Computed values

According to LDA, the Pb4SSeTe2 (010) surface [C2/m] (4.4 Å film) has an electron affinity (EA) of 3.49 eV. According to HSE06, Pb incorporated on the Zr sublattice (PbZr) (8-fold site) in Zr5Ge3O [P-31m] (1 in 30) has a substitutional energy of 3.92 eV. At the r²SCAN level, Ta substituting for Cu in TiCu2Al [Fm-3m] (1 in 16) shows a mean density of states in a window of roughly ±0.4 eV centred on EF of 0.454 states/eV per atom. At the SevenNet-0 (machine-learned potential) level, MgGdAg [P-62m] (remark: not the ground state) shows a lowest Γ-point phonon frequency excluding acoustic modes (imaginary reported as negative) of 53.60 cm⁻¹. According to PET-OMAD-S (machine-learned potential), Hg2Al5In3Sb8Te2 [Pm] has a heat of formation of -0.11 eV per atom. At the PBEsol level, a (110) film of La2AuCu (about 8 Å thick (on the ordered crystal's own axes), with Hg for the outermost Au) shows a mean density of states in a window of roughly ±0.2 eV centred on EF of 0.906 states/eV per atom. At the HSE06 level, HfAuAl [P-6m2] shows a mean density of states in a window of roughly ±0.2 eV centred on EF of 0.337 states/eV per atom and a Fermi velocity averaged over the Fermi surface of 7.145 10⁵ m/s. At the r²SCAN+D4 level, the CuAuO2 (10-10) surface [P63/mmc] (5.2 Å film) shows a mean density of states in a window of roughly ±0.2 eV centred on EF of 0.387 states/eV per atom and a maximum local spin moment of 0.000 μ_B. According to SCAN, a neutral Mg-on-Zn antisite defect (MgZn) in MgCdZn2O4 [I-42m] (32-atom cell, from the pure elements) (remark: doubtful: it includes the strain energy of another functional's geometry) has a defect formation energy of -2.61 eV. At the PBEsol level, the MgZn2S3 (100) surface [I-4m2] (5.8 Å film) shows an IP of 5.97 eV. According to rVV10, a neutral missing Sr atom (VSr) in Sr2Pd4Ga3Al [P-4m2] (40-atom cell, from the pure elements) (remark: doubtful: it includes the strain energy of another functional's geometry) has a defect formation energy of 2.71 eV. At the revTPSS level, the neutral H interstitial (H_i) in ScTl2BiS4 [P2/m] (32-atom cell) shows a computed maximum gap around the Fermi energy of 0.700 eV and a computed HOMO-LUMO gap of 0.000 eV. According to PBEsol, diuranium trinitride (U2N3) [P-3m1] has a heat of formation of -1.41 eV per atom. Experiment gives U2N3 (Ia-3) a formation enthalpy of -169.4 kcal/mol (298 K, dissociation pressure). At the LDA level, the Rb5Cl4I (100) surface [C2/m] (20.5 Å film) shows an IP of 4.50 eV. According to TM, Sb incorporated on the Ta sublattice (SbTa) (next to 3 Se and 3 Te) in TaWSe3Te [P3m1] (1 in 8) (remark: doubtful: the cells may differ in a second way, such as a distortion that only some of them made, so their differences needn't come from the stated change) has a mean density of states in a window of roughly ±0.4 eV centred on EF of 0.348 states/eV per atom. According to PBEsol, the (010) surface of AgSbTe2 [C2/m] (8.6 Å film) has an IP of 4.14 eV. At the WC level, the (11-20) surface of Ba2TlPCl2 [P-6m2] (4.4 Å film) shows an electron affinity (EA) of 2.52 eV. At the r²SCAN level, a neutral missing Zn atom (VZn) (6-fold site) in LaAu9Zn3 [P-1] (26-atom cell, from the pure elements) shows a defect formation energy of 0.82 eV. At the mBEEF level, the Co2Ga2Sn (0001) surface [P-3m1] (14.6 Å film) shows a WF of 4.84 eV. At the vdW-DF3-opt2 level, TaIrSi [Pnma] shows a mean density of states in a window of roughly ±0.4 eV centred on EF of 0.318 states/eV per atom. At the HSE12 level, the (11-20) surface of CoCuSnBi [P3m1] (4.1 Å film) shows a WF of 4.44 eV. According to MACE-MPA-0 (machine-learned potential), the (110) surface of ScTiIrNi [F-43m] (4.4 Å film) has a surface energy γ of 1.25 J/m2. According to PBEsol, Al incorporated on the Co sublattice (AlCo) (next to 6 Co and 6 Fe) in Fe2Co5Pt [R3m] (20% Al) has a lattice parameter a of 2.572 angstrom, a c of 48.49 angstrom, a ⟨d⟩ from the doped site to its 12 NNs of 2.544 angstrom and an atomic volume change ΔΩ/Ω0 of 1.200 %. At the SevenNet-0 (machine-learned potential) level, the SbVO4 (001) surface [P21/c] (7.7 Å film) (remark: not the ground state) shows a surface energy γ of 0.92 J/m2. According to r²SCAN, Rh substituting for Ir in CrIrGa2 [Fm-3m] (1 in 8) has a mean density of states in a window of roughly ±0.4 eV centred on EF of 0.364 states/eV per atom, a spin polarisation of the electronic states near the Fermi level of 56.20 %, a cell spin magnetic moment of 26.64 μ_B and a maximum local spin moment of 3.383 μ_B. According to PBEsol, Sc4Co [I4/m] has a lattice parameter a of 7.912 angstrom, a c of 3.201 angstrom, a ρ of 3.957 g cm⁻³, a mean distance to the closest neighbouring atom of 2.664 angstrom and a minimum interatomic distance of 2.664 angstrom. According to SevenNet-0 (machine-learned potential), LaRhCoAs2 [P4/nmm] has a compression modulus of 129 GPa. According to r²SCAN, a (010) surface slab of Ta3Al (about 10 Å thick (on the ordered crystal's own axes), with Si for the outermost Al) has a WF of 4.32 eV. According to PBEsol, the AlBNP (11-20) surface [P3m1] (4.7 Å film) has an IP of 5.44 eV. According to SevenNet-l3i5 (machine-learned potential), Mo incorporated on the Ti sublattice (MoTi) in TiNb6Ga [Amm2] (1 in 4) has a substitutional energy of 0.02 eV. At the rMS-RPBEl level, the Sc2AgGa2 (010) surface [C2/m] (6.3 Å film) shows a WF of 3.86 eV. According to GAM, a neutral missing Pd atom (VPd) (site 1 of 3) in La2Pd4Al3Si [P-4m2] (30-atom cell) has a mean density of states in a window of roughly ±0.4 eV centred on EF of 0.670 states/eV per atom.